First-principles data

When N at a vacancy of Al near Al on Hf's site in HfAl in Cmcm, no. 63 is calculated with r2SCAN (remark: not checked against measurements), the formation energy relative to that of interstitial N next to a vacancy of Hf is -0.44 eV.